DFT results

bixbyite In2O3 in Ia-3, C on O's site next to Ti on In's site, charge +2, spin 1/2, on the In site with 6 O at a mean 2.19 Å, about C1 symmetry, nucleus: In with 5 O at 2.09 to 2.18 Å, 3.5 Å from the atom with the most spin | r2SCAN on HSE06 geometries (remark: the isotropic part lacks core polarization) | isotropic ¹¹⁵In hyperfine coupling a: 21.2 MHz | axial ¹¹⁵In hyperfine coupling b (A∥ = a + 2b): 2.95 MHz